First-principles data

Crystal & Case & Theory & Shortest S-Ag distance from the solute [Å] & Bader charge of the S solute [e] & Voronoi volume of the S solute [Å³] \\
\hline
S at the Σ9 (221)[1-10] symmetric tilt grain boundary in fcc Ag & most stable site, one solute atom per 0.76 nm² & r2SCAN & 2.65 & -0.71 & 17.5 \\